With HSE06, we obtain for a Ru dopant on a Zn site in MgZnSe<sub>2</sub> (space group #115) (ordered alloy) a minimum Ru–Se interatomic distance in charge state +2 of 2.35 angstrom, a magnitude of the Ru displacement from its lattice site for defect charge +2 of 0.01 angstrom, a minimum Ru–Se interatomic distance in charge state +1 of 2.40 angstrom, a magnitude of the Ru displacement from its lattice site for defect charge +1 of 0.15 angstrom, a minimum Ru–Se interatomic distance in charge state 0 of 2.53 angstrom and a magnitude of the Ru displacement from its lattice site for defect charge 0 of 0.00 angstrom.